Computed values

formula  method  remark  shortest interfacial Al–Mo bond, adsorbate Al to surface Mo [Å]  shortest interfacial Cl–Mo bond, adsorbate Cl to surface Mo [Å]  maximum Al–Cl bond distance in the adsorbate [Å]
AlCl3 adsorbed on the Mo(321) surface  rev-vdW-DF2  some starts fell apart, so it may be short-lived  2.59  2.60  2.39